Calculated properties

free-standing (001) slab of polar orthorhombic (Pca21) Hf0.5Zr0.5O2 with 6 cation layers, polar axis c, Hf and Zr in alternate planes, with 1 × (O replaced by NH) on each face per 26 Å² cell, faces named by its polarization as cut / r²SCAN+rVV10 (remark: not checked against measurements; the film left that phase as it relaxed, and what it became depends on the search) / mean bond distance to the cations for 2-coordinate NH on the positively polarised face: 2.15 Å / mean net charge from Bader analysis of NH with 2 cation neighbours on the polarisation's positive face: -1.20 e / average bond length d_avg of O coordinated to 2 metal atoms at the surface with positive polarization charge: 2.01 Å / average net atomic charge (Bader) of oxygen with 2 cation neighbors at the polarization's positive face: -1.26 e / average bond length d_avg of O coordinated to 3 metal atoms at the surface with positive polarization charge: 2.05 Å / average net atomic charge (Bader) of oxygen with 3 cation neighbors at the polarization's positive face: -1.28 e